Calculations on polar orthorhombic (Pca21) ZrO2 with Al on 6.25% of the cation sites and Ta on 6.25% of the cation sites ((001) film at 0% biaxial strain, one quasi-random Zr28Al2Ta2O64 cell, single domain, axis 1 the long one and 3 along the polarization as counted from fluorite) with PBEsol (remark: not checked against measurements) yield an effective d33 of a film clamped by its substrate, along the film normal of -4.62 pm/V.